{"compound": "MnNiSe₂", "space_group": "R3m", "system": "2D form, 4-layer", "method": "rev-vdW-DF2", "mean nearest-neighbour distance [Å]": 2.362, "height difference Δz between the highest and lowest atoms [Å]": 22.03, "mean layer spacing [Å]": 6.237}
{"compound": "BiSb₃Se₂Te₄", "space_group": "Cm", "system": "2D form, 2-layer", "method": "PBE+D3(BJ)", "mean nearest-neighbour distance [Å]": 2.979, "height difference Δz between the highest and lowest atoms [Å]": 17.01, "mean layer spacing [Å]": 9.880}
{"compound": "RuTi", "space_group": "Pm-3m", "system": "(110) surface, 8.6 Å film", "method": "DFT-LDA", "electron work function [eV]": 4.85}
{"compound": "AlBN₂", "space_group": "P4̄m2", "system": "neutral aluminum-site vacancy (V_{Al}), supercell size: 64 atoms, reference: pure elements", "method": "TPSS", "remark": "doubtful: it includes the strain energy of another functional's geometry", "E_form [eV]": 6.89}
{"compound": "Ge₃H", "system": "2D form", "method": "DFT-LDA", "ionization potential [eV]": 4.54}
{"compound": "(010) BiSbSeTe₂ surface", "space_group": "Cm", "system": "slab thickness = 6.4 Å", "method": "DFT (PBEsol)", "electron work function [eV]": 4.66}
{"compound": "TaGeSi", "space_group": "C2", "system": "(001) surface, 6.7 Å film", "method": "DFT (PBEsol)", "mean nearest-neighbour distance [Å]": 2.609, "separation of the film's two opposite outermost atomic planes [Å]": 4.885, "shortest interatomic distance [Å]": 2.554}
{"compound": "NbTaMo2", "space_group": "Fm-3m", "method": "DFT (PBEsol)", "volume [Å³ per atom]": 16.3}
{"compound": "Pt2Si", "space_group": "I4/mmm", "system": "neutral Pt vacancy, 24-atom cell, Si-rich", "method": "PET-OMat-S (machine-learned potential)", "E_form [eV]": 0.59}
{"compound": "(001) V₂NbTa₂C₅ surface", "space_group": "Immm", "system": "slab thickness = 15.3 Å", "method": "DFT (PBEsol)", "average DOS within approximately ±0.2 eV of the Fermi level [states/eV per atom]": 0.537}
{"compound": "(001) CdIn₂ surface", "space_group": "C2/m", "system": "slab thickness = 22.8 Å", "method": "DFT (PBE)", "electron work function [eV]": 3.94}
{"compound": "InGaAl₂N₄", "space_group": "P4̄2m", "system": "neutral indium-site vacancy (V_{In}), periodic cell with 32 atoms", "method": "r2SCAN meta-GGA", "total magnetization of the cell [Bohr magnetons]": 3, "maximum local spin moment [Bohr magnetons]": 0.511}
{"compound": "(112̄0) 15R-ZnS surface", "system": "slab thickness = 5.8 Å", "method": "DFT (PBE)", "surface energy γ [J/m2]": 0.43}
{"compound": "PdNi₂", "space_group": "C2/c", "method": "DFT (PBEsol)", "computed electronic band gap [eV]": 0.00}
{"compound": "(100) NbTa surface", "space_group": "Cmmm", "system": "slab thickness = 8.2 Å", "method": "DFT (PBEsol)", "electron work function [eV]": 3.71}
{"compound": "Ca2N", "space_group": "R-3m", "system": "(10-11) surface, 9.1 Å film", "method": "r²SCAN+D3(BJ)", "average DOS within approximately ±0.2 eV of the Fermi level [states/eV per atom]": 0.350}
{"compound": "Rh₂SiGe", "space_group": "Pmc2₁", "method": "DFT-LDA", "average DOS within approximately ±0.2 eV of the Fermi level [states/eV per atom]": 0.350}
{"compound": "In2AlGaO6", "space_group": "Cm", "method": "SevenNet-0 (machine-learned potential)", "formation energy per atom [eV atom⁻¹]": -1.92}
{"compound": "(010) HfTiN surface", "space_group": "Cmmm", "system": "slab thickness = 14.9 Å", "method": "DFT (PBEsol)", "electron work function [eV]": 3.61}
{"compound": "KNaF2", "space_group": "R-3m", "system": "(11-20) surface, 7.0 Å film", "method": "HSE06@PBE", "computed E_g^dir [eV]": 6.831}
{"compound": "In2CS", "space_group": "P3m1", "system": "(11-20) surface, 3.8 Å film", "method": "DFT (PBE)", "computed E_g^dir [eV]": 1.618}
{"compound": "(112̄0) GaAlP₂ surface", "space_group": "R3m", "system": "slab thickness = 3.9 Å", "method": "RPBE", "ionization potential [eV]": 5.68}
{"compound": "(110) NiH surface", "space_group": "Fm3̄m", "system": "slab thickness = 9.1 Å", "method": "r2SCAN meta-GGA", "separation of the film's two opposite outermost atomic planes [Å]": 7.668, "shortest interatomic distance [Å]": 1.704}
{"compound": "HfZr₂TiO₈", "space_group": "I4̄", "method": "DFT (PBEsol)", "remark": "doubtful: the cell and its end members may not have kept one structure", "ΔH_mix relative to HfZrO₄ (I41/a) and ZrTiO₄ (I41/a) [meV atom⁻¹]": 3.396}
{"compound": "Te", "system": "(101̄1)-oriented slab, ca. 10 Å thick, outermost tellurium exchanged for selenium", "method": "DFT (PBEsol)", "electron affinity χ [eV]": 4.78}
{"compound": "(010) HfZr₂CN₂ surface", "space_group": "Imm2", "system": "slab thickness = 4.6 Å", "method": "DFT (PBE)", "surface energy γ [J/m2]": 1.59}
{"compound": "Mg₁₀InAs", "space_group": "Amm2", "system": "magnesium-site cadmium (Cd_{Mg}) (site 6 of 7), 3.33% Cd doping", "method": "DFT (PBEsol)", "a-axis lattice constant [Å]": 10.23, "unit cell dimension b [Å]": 3.231, "unit-cell parameter c [Å]": 15.78, "mean dopant–neighbour distance over the 12 closest atoms [Å]": 3.123, "relative change in volume per atom [%]": -0.262}
{"compound": "Al₆SbPAs₄", "space_group": "Cm", "method": "DFT (PBE)", "volume [Å³ per atom]": 24.1}
{"compound": "Th4Al7Zn", "space_group": "Cmm2", "system": "close pair", "method": "DFT (PBEsol)", "average DOS within approximately ±0.4 eV of the Fermi level [states/eV per atom]": 0.849, "pair association energy (negative favors association) [eV]": -0.009}
{"compound": "Sn₃GeSi₂N₈", "space_group": "Pm", "method": "HSE06@PBE", "computed electronic band gap [eV]": 2.41}
{"compound": "(010) RhCuAl₂ surface", "space_group": "C2/m", "system": "slab thickness = 7.1 Å", "method": "DFT (PBEsol)", "average DOS within approximately ±0.2 eV of the Fermi level [states/eV per atom]": 0.548}
{"compound": "WMoTe2S2", "system": "sheet", "method": "rSCAN", "remark": "doubtful: it includes the strain energy of another functional's geometry", "mixing energy relative to isostructural WMoTe₄ and WMoS₄ sheets [meV atom⁻¹]": -73.81}